hexagonal La2O3 (P-3m1) (+2% biaxial strain in the (11-20) plane) was studied in PET-OMat-S (machine-learned potential), where its energy relative to the unstrained structure equals 5.833 meV per atom and its average in-plane stress (σ_xx + σ_yy)/2 (tensile > 0) equals 2.754 GPa.
Within PET-OMat-S (machine-learned potential), tetragonal Ni3PdPt4Pb4 (I4mm, tetragonal) is found to have a heat of formation of -0.03 eV per atom.
Within rMS-RPBEl, trigonal Hf2TaS5Te (P3m1, trigonal) (+0.8% (0001) biaxial strain) is found to have an electronic DOS in a window of about ±0.2 eV centered on the Fermi energy of 0.359 states/eV per atom.
Within HSE06, K5PtAuO2 (P4/mmm) (remark: doubtful: it includes the strain energy of another functional's geometry) is found to have a heat of formation of -0.76 eV per atom.
Within PBEsol, LaSc3As4Se4 (Pm) (+0.75% biaxial strain in the (010) plane) is found to have an energy relative to the unstrained structure of 1.009 meV per atom and an average in-plane stress (σ_xx + σ_yy)/2 (tensile > 0) of 1.089 GPa.
Within r²SCAN+rVV10, C18H15ClF3NO (P1) (remark: doubtful: it includes the strain energy of another functional's geometry) is found to have a heat of formation of -0.30 eV per atom.
tetragonal Li2RaTiSe4 (I-42m, tetragonal) was studied in r²SCAN, where its reciprocal of the direction-averaged inverse hole effective mass equals 0.791 m_e.
Within r²SCAN, MnAlB (C2/m) is found to have a volume of 10.3 A^3/atom.